Calculated properties

LDA run on ordered Hf0.2Ti0.8S0.6Se1.4 [#156] finished: electronic DOS in a window of about ±0.4 eV centered on the Fermi energy = 0.386 states/eV per atom
optB88-vdW run on Nb4VCrC2N4 [#8], +1.5% biaxial strain in the (100) plane finished: electronic DOS in a window of about ±0.4 eV centered on the Fermi energy = 0.408 states/eV per atom
r²SCAN run on Cu2ZrTe3 [#12], at 8 GPa finished: electronic DOS in a window of about ±0.4 eV centered on the Fermi energy = 0.127 states/eV per atom
r²SCAN run on Co2HfV [#123] finished: electronic DOS in a window of about ±0.4 eV centered on the Fermi energy = 0.683 states/eV per atom, spin polarization near the Fermi level = 71.59 %, highest Γ-point phonon frequency of the simulation cell = 241.2 1/cm, highest spin magnetic moment among all atomic sites = 1.313 μ_B
AM05 run on YScHf2Ag2 [P-1] finished: electronic DOS in a window of about ±0.4 eV centered on the Fermi energy = 0.884 states/eV per atom
r²SCAN run on AuPdSn [#44] finished: electronic DOS in a window of about ±0.4 eV centered on the Fermi energy = 0.370 states/eV per atom, free-carrier plasma energy averaged over all directions = 6.591 eV, orientation-averaged ρλ product = 10.69 10⁻¹⁶ Ω m²
r²SCAN run on CsCl-type ruthenium monosilicide finished: electronic DOS in a window of about ±0.4 eV centered on the Fermi energy = 0.136 states/eV per atom, G_Hill = 116.4 GPa, isotropic Young's modulus in the Voigt–Reuss–Hill (VRH) scheme = 306.6 GPa, elastic stiffness coefficient c11 = 542.4 GPa, elastic stiffness coefficient c12 = 147.4 GPa, elastic stiffness coefficient c44 = 80.51 GPa
r2SCAN+D3(BJ) run on Nb2TiSnS8 [P-1] finished: electronic DOS in a window of about ±0.4 eV centered on the Fermi energy = 0.422 states/eV per atom, highest Γ-point phonon frequency of the simulation cell = 344.1 1/cm
r2SCAN+D3(BJ) run on ordered PtPdTe3Se0.5S0.5 [#8] finished: electronic DOS in a window of about ±0.4 eV centered on the Fermi energy = 0.417 states/eV per atom, highest Γ-point phonon frequency of the simulation cell = 234.6 1/cm, mixing enthalpy with respect to P3m1 PtPdTe3Se and P3m1 PtPdTe3S = 0.801 meV/atom
r²SCAN run on Ti8Mo2NiPt [#139], -1.5% biaxial strain in the (100) plane finished: electronic DOS in a window of about ±0.4 eV centered on the Fermi energy = 1.237 states/eV per atom, energy difference ΔE with respect to the unstrained lattice = 4.550 meV/atom, half-trace of the in-plane stress tensor (compression negative) = -3.002 GPa
r²SCAN run on ordered K0.5Rb1.5In2PbSn [#107] (remark: doubtful) finished: electronic DOS in a window of about ±0.4 eV centered on the Fermi energy = 0.235 states/eV per atom
PBEsol run on MoPt3 [#194] finished: electronic DOS in a window of about ±0.4 eV centered on the Fermi energy = 0.813 states/eV per atom, highest Γ-point phonon frequency of the simulation cell = 211.2 1/cm